Calculations on cubic LuMn4Cu3O12 in #204 with PBEsol (remark: doubtful) yield an average volume per atom of 9.2 Å³/atom.

With PET-OMat-S (machine-learned potential), we obtain for Heusler MnCo2Ge (under biaxial strain of +3% in the (001) plane) a strain energy of 15.54 meV/atom and a mean in-plane normal stress in the tension-positive convention of 7.106 GPa.

Calculations on monoclinic NaMg2AlSeS3 in #8 (under biaxial strain of +1% in the (010) plane) with PBEsol yield an average volume per atom of 23.5 Å³/atom.

With r2SCAN+D3(BJ), we obtain for CO2 in Pnma an electron effective mass of 0.75 m_e.

With optB88-vdW, we obtain for MnP-type PdSi an enthalpy of formation of -0.42 eV/atom. Experiment gives it a formation enthalpy of -57.8 kJ/mol.

Calculations on Pb4SSe2Te in Cmme with r²SCAN (remark: doubtful) yield a hole effective mass (harmonic mean over directions) of 0.134 m_e.

Calculations on tetragonal USbS in #129 with HSE06 yield an enthalpy of formation of -1.49 eV/atom.

Calculations on CoIn6 in P4/mmm with PBEsol yield an average volume per atom of 22.6 Å³/atom.

With r²SCAN, we obtain for orthorhombic Nb5B6 in #65 (under biaxial strain of -2.4% in the (100) plane, other dimensions fixed) a density of states within about 0.4 eV of the Fermi energy of 0.247 states/eV per atom, a strain energy of 28.45 meV/atom and a mean in-plane normal stress in the tension-positive convention of -18.58 GPa.

Calculations on monoclinic In2VF6 in #12 (AFM, alternating (001) planes) with PBE0 yield a largest local magnetic moment (spin contribution) of 1.017 μB.

With PBEsol+D3(BJ), we obtain for monoclinic Al2SeSCl2 in #6 (+2.4% uniaxial deformation along [010]) a hole effective mass (harmonic mean over directions) of 1.167 m_e, a median ħω of optical transitions of 7.017 eV, a strain energy of 2.589 meV/atom and a stress along the uniaxial loading direction (positive for tension) of 1.627 GPa.

Calculations on NpP in P-6m2 with r2SCAN-L yield a net spin moment of 1.99 μ_B/atom.